DFT results

r2SCAN+rVV10 run on Ga3Ir4As3Se6 (space group R-3) finished: theoretical density = 8.79 g/cc, formation energy with respect to competing phases = 151 meV atom⁻¹, cohesive energy of the solid = 4.53 eV/atom
r²SCAN run on BaSr3In8Ge15 (space group R3) finished: theoretical density = 5.54 g/cc, formation energy with respect to competing phases = 47 meV atom⁻¹, cohesive energy of the solid = 3.41 eV/atom
r2SCAN+rVV10 run on WSeS (space group P-6m2) finished: theoretical density = 8.43 g/cc, formation energy with respect to competing phases = 14 meV atom⁻¹, cohesive energy of the solid = 5.46 eV/atom
r2SCAN+rVV10 run on CsAg3Hg2SnAs4Se12 (space group P-42c) finished: theoretical density = 5.70 g/cc, formation energy with respect to competing phases = 0 meV atom⁻¹, cohesive energy of the solid = 2.92 eV/atom
r2SCAN+rVV10 run on KMgSb (space group P4/nmm) finished: theoretical density = 3.27 g/cc, formation energy with respect to competing phases = -128 meV atom⁻¹, cohesive energy of the solid = 2.59 eV/atom
r²SCAN run on CsCl2F (space group Pnma) finished: theoretical density = 3.27 g/cc, formation energy with respect to competing phases = 1 meV atom⁻¹, cohesive energy of the solid = 2.59 eV/atom
r²SCAN run on TlSbO2 (space group P2/c) finished: theoretical density = 7.03 g/cc, formation energy with respect to competing phases = 11 meV atom⁻¹, cohesive energy of the solid = 3.77 eV/atom
r²SCAN run on Sc3SiC3 (space group P63mc) finished: theoretical density = 3.50 g/cc, formation energy with respect to competing phases = 109 meV atom⁻¹, cohesive energy of the solid = 6.17 eV/atom, D(EF) = 0.38 per eV per atom
r2SCAN+rVV10 run on Cu7TlS (space group P4/nmm) finished: theoretical density = 8.87 g/cc, formation energy with respect to competing phases = 32 meV atom⁻¹, cohesive energy of the solid = 3.90 eV/atom, D(EF) = 0.28 per eV per atom
revTPSS run on YZnGa (space group P63mc) finished: theoretical density = 6.36 g/cc, D(EF) = 0.16 per eV per atom
r²SCAN run on Ba4ScCrMo2O12 (space group R-3m) finished: theoretical density = 6.48 g/cc, formation energy with respect to competing phases = 8 meV atom⁻¹, cohesive energy of the solid = 5.97 eV/atom, D(EF) = 0.24 per eV per atom
r2SCAN+rVV10 run on Ag3TaTe4 (space group P-43m) finished: theoretical density = 6.55 g/cc, formation energy with respect to competing phases = 0 meV atom⁻¹, cohesive energy of the solid = 3.70 eV/atom
HSE run on Na2NiSi11 (space group P42/mmc) finished: theoretical density = 2.59 g/cc, formation energy with respect to competing phases = 61 meV atom⁻¹
r²SCAN run on polonium(VI) oxide (space group R-3c) finished: theoretical density = 7.87 g/cc, cohesive energy of the solid = 3.14 eV/atom
r²SCAN run on BaEuF4 (space group R-3m) finished: theoretical density = 5.61 g/cc, formation energy with respect to competing phases = 15 meV atom⁻¹, cohesive energy of the solid = 5.41 eV/atom
r²SCAN run on FePtAl2 (space group P4/mmm) finished: theoretical density = 9.35 g/cc, formation energy with respect to competing phases = 99 meV atom⁻¹, cohesive energy of the solid = 5.05 eV/atom, D(EF) = 0.27 per eV per atom
r²SCAN run on cubic magnesium dioxide finished: theoretical density = 3.31 g/cc, formation energy with respect to competing phases = 121 meV atom⁻¹, cohesive energy of the solid = 4.33 eV/atom [lab value: density = 3.3 g/cm³, cohesive energy = 303.6 kcal/mol (single crystal, atomization enthalpy at 298.15 K)]
GGA-PBEsol run on Y2Cd14Ga3 (space group R-3m) finished: theoretical density = 8.18 g/cc, formation energy with respect to competing phases = 107 meV atom⁻¹, D(EF) = 0.30 per eV per atom
r²SCAN run on RbNaMgCl4 (space group Pmc21) finished: theoretical density = 2.63 g/cc, formation energy with respect to competing phases = 26 meV atom⁻¹, cohesive energy of the solid = 3.42 eV/atom
r²SCAN run on Er2HfSeS4 (space group Pnma) finished: theoretical density = 7.32 g/cc, formation energy with respect to competing phases = 24 meV atom⁻¹
r2SCAN+rVV10 run on Tl2HgS2 (space group P-1) finished: theoretical density = 8.04 g/cc, cohesive energy of the solid = 2.63 eV/atom
r2SCAN+rVV10 run on PtSnTe2Cl2 (space group R-3m) finished: theoretical density = 6.16 g/cc, formation energy with respect to competing phases = 86 meV atom⁻¹, cohesive energy of the solid = 3.61 eV/atom
revTPSS run on FeNi3B2 (space group Fmm2) finished: theoretical density = 8.21 g/cc, D(EF) = 0.44 per eV per atom
r²SCAN run on ScTaN2 (space group P63/mmc) finished: theoretical density = 9.83 g/cc, formation energy with respect to competing phases = -77 meV atom⁻¹, cohesive energy of the solid = 7.26 eV/atom, D(EF) = 0.01 per eV per atom
r²SCAN run on Ag3Ru4Te8SeCl (space group Pm) finished: theoretical density = 7.93 g/cc, formation energy with respect to competing phases = 90 meV atom⁻¹, cohesive energy of the solid = 3.58 eV/atom, D(EF) = 0.07 per eV per atom
r²SCAN run on α-YPS finished: theoretical density = 4.37 g/cc, formation energy with respect to competing phases = 7 meV atom⁻¹, cohesive energy of the solid = 6.90 eV/atom [lab value: density = 4.18 g/cm³ (α, theoretical (X-ray) density)]
r²SCAN run on Bi2Ir2O7 (space group P21) finished: theoretical density = 10.91 g/cc, formation energy with respect to competing phases = 120 meV atom⁻¹, cohesive energy of the solid = 4.51 eV/atom, D(EF) = 0.25 per eV per atom
r²SCAN run on ScSi (space group Pnma) finished: theoretical density = 3.36 g/cc, formation energy with respect to competing phases = 6 meV atom⁻¹, cohesive energy of the solid = 5.21 eV/atom, D(EF) = 0.45 per eV per atom [lab value: ScSi (Cmcm): density = 3.363 g/cm³ (X-ray)]
r²SCAN run on lead hafnium oxide (space group R3c) finished: theoretical density = 10.11 g/cc, formation energy with respect to competing phases = 18 meV atom⁻¹, cohesive energy of the solid = 6.30 eV/atom
r²SCAN run on Pb2GeTa4O13 (space group P1) finished: theoretical density = 7.96 g/cc, formation energy with respect to competing phases = 17 meV atom⁻¹, cohesive energy of the solid = 6.49 eV/atom
r2SCAN+rVV10 run on InPSe2S2 (space group C2) finished: theoretical density = 3.93 g/cc, formation energy with respect to competing phases = 26 meV atom⁻¹, cohesive energy of the solid = 3.37 eV/atom
r²SCAN run on Zr2TiN4 (space group Fd-3m) finished: theoretical density = 5.32 g/cc, cohesive energy of the solid = 6.66 eV/atom